DFT results

Task: estimate the r²SCAN+rVV10 with HSE06 band edges result for F-43m GaN(110) on Fm-3m LaP(100), fit 2.
Answer: valence offset (film less substrate) -1.48 eV and conduction offset (film less substrate) 1.45 eV

Task: estimate the r²SCAN+rVV10 result for the (11-2) surface plane of BaGeS<sub>3</sub> (No. 14).
Answer: surface energy 0.51 J/m²